Calculated properties

With the study of adsorption in BEEF-vdW (on RPBE's structures), we obtain for the (001) surface of Pt7Te (I4/mmm) (slab: large) a BEEF-vdW error estimate for E_ads(H) of 0.10 eV, a BEEF-vdW ensemble standard deviation of the OOH adsorption energy of 0.39 eV and a BEEF-vdW ensemble uncertainty in the adsorption energy difference between H and OOH of 0.43 eV. With the study of adsorption in BEEF-vdW (on RPBE's structures), we obtain for a (301) slab of tetragonal Pd8Ge (I4/mmm) a BEEF-vdW error estimate for E_ads(H) of 0.09 eV, a BEEF-vdW error estimate for E_ads(S) of 0.22 eV and a BEEF-vdW error estimate for the adsorption energy of hydrogen relative to that of sulfur of 0.17 eV. With the study of adsorption in BEEF-vdW (on RPBE's structures), we obtain for a (10-14) slab of rhombohedral Ti2CN (R-3m) (slab: large) a BEEF-vdW error estimate for E_ads(H) of 0.11 eV. Calculations on the (100) surface of Pt4Si3As (P21) (slab: large) with the study of adsorption in BEEF-vdW (on RPBE's structures) yield a BEEF-vdW error estimate for E_ads(H) of 0.07 eV, a BEEF-vdW ensemble standard deviation of the CO adsorption energy of 0.15 eV and a BEEF-vdW ensemble uncertainty in the adsorption energy difference between H and CO of 0.10 eV.